Simulation summary

V5S8 (C2/m) | r2SCAN, quasi-harmonic to first order | αV/3 at room temperature (r2SCAN) 12.1 10⁻⁶/K | linear thermal expansivity α averaged from 300 K to 1000 K using the r2SCAN meta-GGA 13.0 10⁻⁶/K | average Grüneisen parameter at room temperature (r2SCAN) 0.96 | thermal pressure coefficient αK_T at room temperature calculated with r²SCAN 1.85 MPa/K
LiMg7B16 (#191) | r2SCAN, quasi-harmonic to first order | αV/3 at room temperature (r2SCAN) 9.3 10⁻⁶/K | linear thermal expansivity α averaged from 300 K to 1000 K using the r2SCAN meta-GGA 12.0 10⁻⁶/K | average Grüneisen parameter at room temperature (r2SCAN) 1.33 | thermal pressure coefficient αK_T at room temperature calculated with r²SCAN 3.80 MPa/K
hematite (iron(III) oxide) | r2SCAN, quasi-harmonic to first order | αV/3 at room temperature (r2SCAN) 8.0 10⁻⁶/K | linear thermal expansivity α averaged from 300 K to 1000 K using the r2SCAN meta-GGA 9.5 10⁻⁶/K | average Grüneisen parameter at room temperature (r2SCAN) 1.53 | thermal pressure coefficient αK_T at room temperature calculated with r²SCAN 4.93 MPa/K; vs observed: linear thermal expansion coefficient = 8 10⁻⁶/K (α), Grüneisen parameter = 1.99 (hematite, 298 K)